Relaxed structures from a DFT study of V on Si's site at the intrinsic stacking fault on (111) in Si (Fd-3m)

They can include metastable forms and reference structures, such as a clean host or a free molecule. Learned potentials proposed many of the starting structures, and made any amorphous part.

A guest at one site (Si191V, charge +1, net moment 1.2 μB), relaxed in r2SCAN:
192
Lattice="11.5496 -6.6682 0 0 13.3363 0 0 0 25.1894" pbc="T T T"
Si 5.773 -3.333 2.33
Si 9.625 -3.335 2.332
Si 0 0 2.335
Si 3.85 -0.001 2.334
Si 7.7 -0.001 2.334
Si 1.925 3.334 2.334
Si 5.777 3.335 2.33
Si 9.625 3.334 2.332
Si 0 6.665 2.33
Si 3.85 6.668 2.334
Si 7.7 6.668 2.332
Si 1.925 10.002 2.332
Si 7.697 -4.444 3.111
Si 1.925 -1.112 3.12
Si 5.775 -1.112 3.118
Si 9.625 -1.113 3.117
Si 0 2.222 3.12
Si 3.853 2.224 3.114
Si 7.701 2.223 3.117
Si 1.925 5.556 3.118
Si 5.776 5.557 3.117
Si 9.624 5.556 3.118
Si 0 8.887 3.111
Si 3.849 8.891 3.117
Si 7.696 -4.442 5.465
Si 1.926 -1.111 5.476
Si 5.777 -1.111 5.474
Si 9.626 -1.112 5.473
Si 0.001 2.223 5.476
Si 3.857 2.226 5.468
Si 7.703 2.224 5.472
Si 1.927 5.557 5.474
Si 5.778 5.558 5.472
Si 9.626 5.557 5.473
Si 0.001 8.886 5.465
Si 3.85 8.892 5.473
Si 3.85 -2.223 6.261
Si 7.7 -2.224 6.259
Si 1.932 1.115 6.253
Si 5.778 1.112 6.258
Si 9.626 1.109 6.257
Si 0.001 4.445 6.261
Si 3.852 4.447 6.258
Si 7.701 4.445 6.26
Si 1.924 7.779 6.259
Si 5.774 7.781 6.257
Si 9.616 7.783 6.25
Si -0.001 11.104 6.251
Si 9.625 -5.549 8.603
Si 3.857 -2.22 8.616
Si 7.706 -2.221 8.614
Si 1.944 1.122 8.608
Si 5.785 1.115 8.612
Si 9.632 1.114 8.611
Si 0.006 4.449 8.616
Si 7.706 4.448 8.615
Si 3.858 4.452 8.612
Si 1.93 7.783 8.614
Si 5.781 7.783 8.611
Si 0.007 11.109 8.604
Si 5.778 -3.334 9.408
Si 9.627 -3.335 9.407
Si 0.006 0.004 9.361
Si 3.861 0.003 9.406
Si 7.705 0 9.405
Si 1.933 3.341 9.406
Si 5.778 3.336 9.407
Si 9.628 3.333 9.405
Si 0.002 6.669 9.408
Si 3.853 6.673 9.405
Si 7.701 6.671 9.405
Si 1.926 10.004 9.407
Si 9.63 -3.335 11.776
V 0.028 0.015 11.81
Si 3.889 -0.002 11.774
Si 7.708 -0.013 11.773
Si 11.548 0.003 11.779
Si 5.773 3.332 11.777
Si 9.603 3.31 11.775
Si 1.943 3.368 11.774
Si 3.844 6.68 11.774
Si 7.669 6.661 11.775
Si 1.928 10.005 11.776
Si 5.776 9.998 11.779
Si 3.858 -2.219 12.581
Si 7.704 -2.224 12.58
Si 5.804 1.113 12.578
Si 9.622 1.097 12.58
Si 2.034 1.174 12.598
Si 7.697 4.443 12.579
Si 11.528 4.366 12.617
Si 0.008 4.45 12.581
Si 3.867 4.469 12.578
Si 1.927 7.782 12.58
Si 5.762 7.783 12.58
Si 9.547 7.798 12.617
Si 7.699 -2.224 14.949
Si 5.776 1.11 14.947
Si 9.622 1.107 14.949
Si 3.85 4.446 14.947
Si 1.923 7.778 14.949
Si 5.77 7.778 14.949
Si 11.548 -2.224 14.952
Si 1.931 1.114 14.957
Si 7.698 4.443 14.951
Si 11.545 4.422 14.97
Si 9.603 7.786 14.971
Si 3.849 11.111 14.952
Si 3.85 -0.006 15.746
Si 7.694 -0.005 15.745
Si 11.544 -0.003 15.745
Si 1.921 3.336 15.746
Si 5.769 3.33 15.744
Si 3.843 6.665 15.745
Si 11.54 6.662 15.733
Si 5.77 9.998 15.745
Si 9.619 -3.331 15.755
Si 9.611 3.323 15.756
Si 7.684 6.66 15.755
Si 1.925 9.995 15.755
Si 9.625 -3.331 18.106
Si 0 -0.001 18.091
Si 3.851 -0.001 18.1
Si 7.699 -0.002 18.099
Si 1.925 3.335 18.1
Si 5.774 3.333 18.099
Si 9.62 3.331 18.106
Si -0.001 6.669 18.099
Si 3.849 6.667 18.099
Si 7.695 6.665 18.106
Si 1.928 10 18.106
Si 5.775 10.001 18.099
Si 11.548 -4.449 18.885
Si 5.774 -1.115 18.887
Si 9.623 -1.11 18.89
Si 3.847 2.221 18.886
Si 7.694 2.218 18.89
Si 11.547 2.221 18.887
Si 1.922 5.557 18.887
Si 5.769 5.553 18.89
Si 9.623 5.555 18.885
Si 3.85 8.888 18.89
Si 7.698 8.889 18.887
Si 1.922 12.224 18.885
Si 7.699 -4.446 21.243
Si 1.924 -1.112 21.24
Si 5.774 -1.113 21.242
Si 9.624 -1.111 21.244
Si 0 2.221 21.24
Si 3.849 2.222 21.241
Si 7.697 2.221 21.244
Si 1.924 5.556 21.242
Si 5.772 5.555 21.244
Si 9.625 5.556 21.24
Si -0.001 8.89 21.243
Si 3.851 8.889 21.244
Si 7.699 -2.224 22.027
Si 11.548 -2.225 22.026
Si 1.924 1.11 22.027
Si 5.772 1.109 22.028
Si 9.623 1.111 22.029
Si 3.847 4.444 22.028
Si 7.699 4.444 22.025
Si 1.924 7.778 22.028
Si 5.774 7.778 22.029
Si 9.624 7.778 22.027
Si -0.001 11.113 22.027
Si 3.848 11.113 22.026
Si 9.624 -5.558 24.382
Si 3.848 -2.223 24.381
Si 7.699 -2.223 24.383
Si 1.924 1.111 24.383
Si 5.774 1.11 24.384
Si 9.624 1.111 24.384
Si -0.001 4.444 24.381
Si 3.848 4.444 24.384
Si 7.7 4.445 24.381
Si 1.924 7.779 24.383
Si 5.774 7.778 24.384
Si -0.001 11.113 24.382
Si 5.773 -3.334 25.164
Si 9.625 -3.335 25.166
Si 0 -0.001 25.168
Si 3.849 -0.001 25.168
Si 7.699 -0.001 25.167
Si 1.924 3.333 25.168
Si 5.775 3.334 25.165
Si 9.624 3.334 25.166
Si 0 6.666 25.165
Si 3.849 6.667 25.167
Si 7.7 6.667 25.166
Si 1.925 10.002 25.166

A guest at one site (Si191V, charge +1, net moment 1 μB), relaxed in r2SCAN:
192
Lattice="11.5496 -6.6682 0 0 13.3363 0 0 0 25.1894" pbc="T T T"
Si 5.769 -3.329 2.326
Si 9.624 -3.331 2.329
Si 0 0.002 2.336
Si 3.85 0.002 2.332
Si 7.7 0.002 2.334
Si 1.926 3.337 2.329
Si 5.781 3.339 2.327
Si 9.625 3.335 2.334
Si 0 6.666 2.33
Si 3.85 6.67 2.334
Si 7.7 6.67 2.332
Si 1.925 10.003 2.334
Si 7.693 -4.439 3.102
Si 1.926 -1.11 3.12
Si 5.774 -1.109 3.117
Si 9.625 -1.11 3.117
Si 0 2.227 3.113
Si 3.856 2.229 3.104
Si 7.7 2.224 3.119
Si 1.925 5.558 3.117
Si 5.776 5.559 3.117
Si 9.624 5.558 3.119
Si 0 8.888 3.111
Si 3.85 8.893 3.118
Si 7.69 -4.435 5.453
Si 1.929 -1.108 5.476
Si 5.774 -1.109 5.474
Si 9.625 -1.109 5.473
Si 0 2.23 5.467
Si 3.858 2.233 5.455
Si 7.698 2.223 5.476
Si 1.925 5.559 5.474
Si 5.776 5.559 5.474
Si 9.62 5.56 5.475
Si 0 8.886 5.466
Si 3.851 8.892 5.475
Si 9.612 -5.544 6.231
Si 1.934 1.124 6.236
Si -0.001 11.112 6.244
Si 3.85 -2.223 6.262
Si 7.698 -2.22 6.258
Si 5.77 1.113 6.26
Si 9.622 1.112 6.262
Si -0.001 4.449 6.262
Si 3.849 4.449 6.259
Si 7.698 4.445 6.262
Si 1.925 7.781 6.261
Si 5.777 7.781 6.259
Si 9.581 -5.506 8.576
Si 7.693 -2.214 8.614
Si 5.771 1.112 8.615
Si 9.614 1.09 8.617
Si 1.966 1.159 8.582
Si 7.702 4.441 8.616
Si 0.003 4.452 8.617
Si 3.861 4.454 8.614
Si 1.939 7.76 8.616
Si 5.781 7.781 8.615
Si 0 11.003 8.592
Si 3.852 11.109 8.616
Si 9.617 -3.312 9.412
Si 3.844 -0.006 9.413
Si 7.686 -0.006 9.411
Si 5.772 3.332 9.409
Si 9.607 3.302 9.413
Si 1.933 3.356 9.413
V 11.543 6.628 9.41
Si -0.001 6.668 9.411
Si 3.861 6.664 9.411
Si 7.703 6.662 9.411
Si 1.941 9.972 9.413
Si 5.777 9.999 9.41
Si 9.621 -3.339 11.783
Si 0.004 0.003 11.846
Si 3.848 -0.003 11.783
Si 7.698 -0.005 11.78
Si 1.927 3.33 11.783
Si 5.772 3.33 11.78
Si 9.623 3.325 11.782
Si -0.001 6.663 11.782
Si 3.851 6.664 11.78
Si 7.701 6.665 11.781
Si 1.924 9.994 11.782
Si 5.775 9.999 11.78
Si 9.618 -5.554 12.597
Si 3.854 -2.225 12.579
Si 7.704 -2.223 12.582
Si 1.942 1.116 12.6
Si 5.779 1.11 12.579
Si 9.628 1.108 12.582
Si 0.004 4.443 12.58
Si 3.854 4.446 12.581
Si 7.703 4.443 12.579
Si 1.93 7.776 12.581
Si 5.78 7.778 12.579
Si 0.004 11.1 12.591
Si 5.776 7.779 14.95
Si 9.618 -5.552 14.964
Si 3.851 -2.222 14.951
Si 7.7 -2.222 14.951
Si 1.935 1.117 14.968
Si 5.777 1.111 14.95
Si 9.626 1.109 14.951
Si 0.002 4.443 14.952
Si 3.853 4.446 14.952
Si 7.701 4.445 14.95
Si 1.927 7.777 14.951
Si 0 11.106 14.96
Si 7.696 -0.003 15.747
Si 11.546 -0.004 15.746
Si 5.772 3.331 15.746
Si 9.619 3.328 15.749
Si 3.847 6.666 15.747
Si 11.546 6.667 15.743
Si 1.924 9.997 15.749
Si 5.771 10 15.745
Si 9.62 -3.332 15.752
Si 3.851 -0.004 15.752
Si 1.923 3.336 15.753
Si 7.692 6.664 15.751
Si 5.777 -3.333 18.099
Si 9.627 -3.331 18.103
Si 0.002 0.001 18.095
Si 3.854 -0.001 18.103
Si 7.702 0.001 18.1
Si 1.927 3.338 18.104
Si 5.777 3.335 18.099
Si 9.625 3.334 18.101
Si 0.002 6.669 18.099
Si 3.853 6.669 18.1
Si 7.7 6.667 18.102
Si 1.929 10.003 18.101
Si 7.699 -4.446 18.887
Si 1.923 -1.112 18.886
Si 5.776 -1.113 18.889
Si 9.624 -1.11 18.889
Si -0.001 2.222 18.886
Si 3.849 2.222 18.887
Si 7.698 2.222 18.888
Si 1.925 5.559 18.889
Si 5.773 5.555 18.889
Si 9.625 5.557 18.886
Si -0.001 8.891 18.886
Si 3.851 8.89 18.888
Si 7.701 -4.444 21.242
Si 1.925 -1.11 21.24
Si 5.777 -1.111 21.243
Si 9.626 -1.109 21.243
Si 0.001 2.223 21.241
Si 3.851 2.224 21.242
Si 7.701 2.223 21.243
Si 1.927 5.559 21.243
Si 5.776 5.557 21.243
Si 9.627 5.558 21.241
Si 0.001 8.892 21.242
Si 3.852 8.892 21.242
Si 9.625 -5.556 22.027
Si 3.849 -2.221 22.025
Si 7.7 -2.222 22.028
Si 1.925 1.112 22.027
Si 5.775 1.112 22.028
Si 9.625 1.113 22.028
Si 0 4.446 22.025
Si 3.85 4.446 22.028
Si 7.701 4.446 22.026
Si 1.925 7.781 22.028
Si 5.775 7.78 22.028
Si 0 11.114 22.028
Si 9.626 -5.556 24.383
Si 3.848 -2.22 24.379
Si 7.7 -2.221 24.382
Si 1.925 1.113 24.383
Si 5.776 1.113 24.383
Si 9.625 1.113 24.383
Si 0.001 4.446 24.38
Si 3.851 4.447 24.382
Si 7.703 4.448 24.38
Si 1.926 7.781 24.383
Si 5.775 7.781 24.383
Si 0.001 11.115 24.384
Si 5.772 -3.331 25.161
Si 9.625 -3.332 25.164
Si 0.001 0.001 25.169
Si 3.85 0.001 25.166
Si 7.7 0.002 25.168
Si 1.926 3.336 25.164
Si 5.778 3.337 25.162
Si 9.625 3.335 25.168
Si 0.001 6.668 25.164
Si 3.851 6.67 25.168
Si 7.701 6.67 25.166
Si 1.926 10.004 25.167

A guest at one site (Si191V, charge +1, net moment 1 μB), relaxed in r2SCAN:
192
Lattice="11.5496 -6.6682 0 0 13.3363 0 0 0 25.1894" pbc="T T T"
Si 9.614 -3.333 2.323
Si 3.845 -0.003 2.338
Si 7.695 -0.002 2.334
Si 11.546 -0.005 2.332
Si 1.92 3.331 2.338
Si 5.771 3.332 2.336
Si 9.621 3.332 2.332
Si 3.846 6.665 2.334
Si 7.696 6.666 2.332
Si 11.544 6.665 2.332
Si 1.92 9.992 2.323
Si 5.769 10.001 2.332
Si 11.536 -4.444 3.105
Si 5.771 -1.113 3.119
Si 9.62 -1.114 3.115
Si 3.846 2.221 3.125
Si 7.697 2.221 3.117
Si 11.546 2.217 3.113
Si 1.922 5.555 3.119
Si 5.772 5.555 3.117
Si 9.621 5.554 3.116
Si 3.845 8.888 3.115
Si 7.693 8.89 3.113
Si 1.919 12.212 3.105
Si 11.531 -4.444 5.458
Si 5.773 -1.113 5.476
Si 9.622 -1.115 5.472
Si 3.844 2.219 5.489
Si 7.695 2.22 5.473
Si 11.544 2.215 5.469
Si 1.923 5.556 5.476
Si 5.77 5.554 5.473
Si 9.619 5.553 5.473
Si 3.845 8.891 5.472
Si 7.691 8.89 5.469
Si 1.917 12.208 5.458
Si 1.897 1.096 6.22
Si 7.697 -2.226 6.26
Si 11.547 -2.227 6.256
Si 5.773 1.108 6.263
Si 9.62 1.106 6.256
Si 3.846 4.446 6.263
Si 7.694 4.442 6.258
Si 11.542 4.435 6.252
Si 1.921 7.779 6.26
Si 5.768 7.778 6.256
Si 9.612 7.778 6.251
Si 3.845 11.113 6.256
Si 7.702 -2.218 8.614
Si 11.544 -2.219 8.61
Si 5.814 1.119 8.616
Si 9.635 1.104 8.609
Si 7.703 4.448 8.613
Si 11.536 4.413 8.605
Si 3.876 4.475 8.616
Si 1.93 7.78 8.614
Si 5.773 7.792 8.609
Si 9.59 7.784 8.605
Si 3.85 11.108 8.61
V 1.926 1.112 8.67
Si 5.778 -3.333 9.408
Si 9.622 -3.336 9.41
Si 3.942 -0.029 9.447
Si 7.721 -0.002 9.411
Si 5.782 3.338 9.413
Si 9.614 3.316 9.405
Si 1.946 3.429 9.447
Si 11.455 6.613 9.409
Si 0.002 6.671 9.408
Si 3.859 6.688 9.411
Si 7.678 6.668 9.405
Si 1.922 10.001 9.41
Si 5.778 -3.332 11.778
Si 9.627 -3.331 11.78
Si 0.002 0.001 11.773
Si 3.874 -0.005 11.799
Si 7.707 0.002 11.78
Si 5.779 3.337 11.783
Si 9.627 3.335 11.775
Si 1.932 3.358 11.799
Si 0.004 6.67 11.778
Si 3.855 6.674 11.78
Si 7.701 6.67 11.775
Si 1.928 10.003 11.78
Si 9.632 -5.55 12.576
Si 3.859 -2.224 12.59
Si 7.708 -2.217 12.581
Si 1.94 1.12 12.567
Si 5.795 1.121 12.592
Si 9.636 1.117 12.58
Si 0.004 4.454 12.59
Si 3.868 4.459 12.592
Si 7.71 4.451 12.579
Si 1.934 7.784 12.581
Si 5.786 7.787 12.581
Si 0.009 11.117 12.576
Si 9.629 -5.554 14.947
Si 1.929 1.114 14.941
Si 7.705 4.449 14.949
Si 0.005 11.116 14.948
Si 3.854 -2.223 14.957
Si 7.703 -2.22 14.951
Si 5.784 1.116 14.959
Si 9.63 1.114 14.95
Si 0.001 4.449 14.957
Si 3.858 4.451 14.959
Si 1.929 7.781 14.951
Si 5.78 7.783 14.95
Si 5.776 -3.335 15.748
Si 9.622 -3.335 15.747
Si 0.001 0.001 15.742
Si 3.849 0.001 15.744
Si 7.702 -0.001 15.749
Si 1.925 3.333 15.744
Si 9.624 3.334 15.744
Si -0.001 6.67 15.748
Si 3.851 6.671 15.749
Si 7.7 6.668 15.744
Si 1.923 10.001 15.747
Si 5.778 3.336 15.751
Si 5.779 -3.332 18.101
Si 9.627 -3.333 18.1
Si 0.004 0.002 18.096
Si 3.852 0.003 18.097
Si 7.705 0.001 18.101
Si 1.929 3.335 18.097
Si 5.779 3.337 18.103
Si 9.628 3.336 18.098
Si 0.004 6.671 18.101
Si 3.853 6.672 18.101
Si 7.703 6.67 18.098
Si 1.927 10.004 18.1
Si 7.7 -4.446 18.888
Si 1.925 -1.11 18.885
Si 5.775 -1.11 18.885
Si 9.627 -1.112 18.888
Si 0.001 2.222 18.885
Si 3.851 2.223 18.886
Si 7.702 2.223 18.888
Si 1.926 5.556 18.885
Si 5.776 5.559 18.888
Si 9.626 5.557 18.885
Si 0 8.892 18.888
Si 3.851 8.893 18.888
Si 7.7 -4.445 21.242
Si 1.925 -1.11 21.241
Si 5.774 -1.11 21.24
Si 9.626 -1.112 21.243
Si 0.001 2.222 21.241
Si 3.851 2.223 21.242
Si 7.701 2.223 21.243
Si 1.926 5.555 21.24
Si 5.776 5.558 21.243
Si 9.625 5.557 21.241
Si 0 8.891 21.242
Si 3.85 8.892 21.243
Si 9.624 -5.557 22.026
Si 3.849 -2.222 22.027
Si 7.698 -2.222 22.024
Si 1.925 1.111 22.028
Si 5.774 1.111 22.027
Si 9.625 1.111 22.028
Si 0.001 4.444 22.027
Si 3.85 4.445 22.027
Si 7.699 4.445 22.028
Si 1.925 7.778 22.024
Si 5.774 7.78 22.028
Si -0.001 11.114 22.026
Si 7.695 -2.222 24.379
Si 11.548 -2.225 24.383
Si 1.923 1.11 24.384
Si 5.773 1.11 24.384
Si 9.623 1.11 24.384
Si 3.848 4.444 24.384
Si 7.698 4.444 24.384
Si 11.547 4.444 24.381
Si 1.923 7.775 24.379
Si 5.772 7.779 24.384
Si 9.622 7.778 24.381
Si 3.847 11.114 24.383
Si 9.62 -3.334 25.159
Si 3.848 0 25.17
Si 7.698 -0.001 25.167
Si 11.548 -0.003 25.165
Si 1.924 3.333 25.169
Si 5.773 3.333 25.168
Si 9.623 3.333 25.166
Si 3.848 6.667 25.167
Si 7.698 6.668 25.166
Si 11.548 6.667 25.165
Si 1.923 9.998 25.159
Si 5.772 10.002 25.165

A guest at one site (Si191V, charge +1, net moment 1 μB), relaxed in r2SCAN:
192
Lattice="11.5496 -6.6682 0 0 13.3363 0 0 0 25.1894" pbc="T T T"
Si 5.781 -3.337 2.333
Si 9.628 -3.336 2.331
Si 3.858 -0.005 2.327
Si 7.705 -0.004 2.333
Si 1.933 3.334 2.336
Si 5.792 3.335 2.313
Si 9.63 3.333 2.333
Si 0.004 6.667 2.335
Si 3.854 6.664 2.333
Si 7.703 6.665 2.335
Si 1.932 9.986 2.312
Si 0.004 13.33 2.336
Si 7.705 -4.449 3.121
Si 5.781 -1.115 3.117
Si 9.631 -1.113 3.12
Si 0.008 2.219 3.112
Si 3.871 2.225 3.091
Si 7.708 2.22 3.115
Si 1.929 5.556 3.119
Si 5.778 5.551 3.117
Si 9.628 5.555 3.119
Si 0.007 8.891 3.117
Si 3.856 8.886 3.115
Si 1.934 12.206 3.089
Si 3.926 2.245 5.437
Si 1.943 12.148 5.435
Si 11.471 -4.401 5.469
Si 5.781 -1.115 5.473
Si 9.617 -1.095 5.477
Si 7.718 2.225 5.473
Si 1.922 5.558 5.475
Si 5.777 5.554 5.475
Si 9.622 5.559 5.475
Si 0.005 8.891 5.475
Si 3.857 8.874 5.472
Si 7.682 8.891 5.478
V 1.922 1.112 6.239
Si 7.701 -2.223 6.262
Si 11.536 -2.196 6.268
Si 5.805 1.107 6.258
Si 9.631 1.12 6.263
Si 7.7 4.443 6.261
Si 11.543 4.446 6.264
Si 3.847 4.45 6.265
Si 1.926 7.78 6.261
Si 5.769 7.771 6.263
Si 9.594 7.778 6.268
Si 3.868 11.09 6.258
Si 9.617 -5.553 8.623
Si 3.846 -2.221 8.613
Si 7.697 -2.218 8.617
Si 11.544 -2.215 8.623
Si 5.774 1.117 8.613
Si 9.623 1.118 8.617
Si 3.847 4.445 8.62
Si 7.699 4.45 8.616
Si 1.923 7.781 8.616
Si 5.77 7.783 8.617
Si 0.001 11.12 8.619
Si 1.904 1.126 8.678
Si 9.617 -3.332 9.413
Si 3.847 0.001 9.404
Si 7.694 0.003 9.409
Si 11.542 0.005 9.413
Si 5.771 3.336 9.41
Si 9.621 3.337 9.409
Si 1.916 3.351 9.432
Si 3.844 6.667 9.41
Si 7.691 6.67 9.413
Si 11.53 6.666 9.431
Si 1.92 10.003 9.409
Si 5.767 10.005 9.409
Si 9.619 -3.333 11.783
Si 3.845 0.001 11.779
Si 7.694 0.001 11.78
Si 11.543 0.004 11.783
Si 1.917 3.346 11.797
Si 5.768 3.335 11.78
Si 9.618 3.336 11.78
Si 3.843 6.67 11.781
Si 7.691 6.669 11.782
Si 11.533 6.666 11.797
Si 1.919 10.004 11.78
Si 5.769 10.003 11.78
Si 9.618 -5.55 12.589
Si 3.85 -2.219 12.58
Si 7.7 -2.218 12.581
Si 11.545 -2.213 12.589
Si 1.923 1.117 12.578
Si 5.776 1.116 12.581
Si 9.624 1.118 12.582
Si 7.699 4.45 12.582
Si 3.853 4.453 12.588
Si 1.925 7.785 12.582
Si 5.773 7.785 12.582
Si -0.001 11.115 12.587
Si 3.849 -2.22 14.949
Si 1.924 1.113 14.947
Si 9.621 -5.553 14.956
Si 7.698 -2.22 14.951
Si 11.546 -2.219 14.956
Si 5.774 1.114 14.951
Si 9.623 1.114 14.951
Si 3.851 4.448 14.955
Si 7.699 4.448 14.951
Si 1.924 7.782 14.951
Si 5.773 7.782 14.951
Si -0.001 11.114 14.954
Si 3.844 -0.001 15.745
Si 7.694 -0.001 15.746
Si 11.543 0.001 15.748
Si 1.919 3.333 15.745
Si 5.77 3.333 15.748
Si 9.618 3.333 15.748
Si 3.844 6.668 15.748
Si 7.692 6.667 15.748
Si 11.544 6.668 15.745
Si 1.92 10.001 15.748
Si 5.769 10.002 15.746
Si 9.617 -3.334 15.75
Si 5.776 -3.332 18.098
Si 9.625 -3.332 18.102
Si 0.003 0.002 18.097
Si 3.851 0.002 18.098
Si 7.702 0.002 18.098
Si 1.926 3.335 18.098
Si 5.777 3.335 18.101
Si 9.626 3.336 18.1
Si 0.001 6.671 18.1
Si 3.851 6.67 18.1
Si 7.7 6.67 18.1
Si 1.927 10.004 18.1
Si 7.698 -4.446 18.887
Si 1.925 -1.111 18.886
Si 5.774 -1.111 18.884
Si 9.624 -1.11 18.887
Si -0.001 2.223 18.887
Si 3.849 2.222 18.886
Si 7.7 2.222 18.887
Si 1.924 5.555 18.884
Si 5.774 5.557 18.887
Si 9.625 5.558 18.884
Si -0.001 8.892 18.887
Si 3.85 8.891 18.886
Si 7.701 -4.446 21.242
Si 1.928 -1.111 21.242
Si 5.777 -1.111 21.239
Si 9.627 -1.111 21.242
Si 0.003 2.223 21.242
Si 3.852 2.222 21.241
Si 7.703 2.223 21.241
Si 1.927 5.554 21.238
Si 5.777 5.557 21.242
Si 9.629 5.559 21.238
Si 0.002 8.891 21.241
Si 3.853 8.89 21.241
Si 9.626 -5.557 22.027
Si 3.853 -2.224 22.024
Si 7.701 -2.223 22.025
Si 1.927 1.111 22.029
Si 5.778 1.11 22.024
Si 9.627 1.111 22.027
Si 0.002 4.445 22.027
Si 3.851 4.444 22.026
Si 7.705 4.447 22.021
Si 1.927 7.775 22.021
Si 5.777 7.778 22.027
Si 0.002 11.114 22.026
Si 9.628 -5.558 24.383
Si 3.854 -2.226 24.378
Si 7.702 -2.223 24.381
Si 1.928 1.11 24.385
Si 5.78 1.11 24.379
Si 9.628 1.11 24.383
Si 0.003 4.444 24.383
Si 3.854 4.443 24.381
Si 7.709 4.448 24.375
Si 1.928 7.771 24.374
Si 5.778 7.778 24.383
Si 0.004 11.112 24.381
Si 5.779 -3.336 25.166
Si 9.627 -3.335 25.164
Si 0.003 -0.001 25.168
Si 3.856 -0.003 25.162
Si 7.704 -0.001 25.166
Si 1.928 3.333 25.169
Si 5.786 3.336 25.151
Si 9.63 3.334 25.165
Si 0.004 6.667 25.167
Si 3.854 6.665 25.165
Si 7.704 6.667 25.167
Si 1.93 9.993 25.151
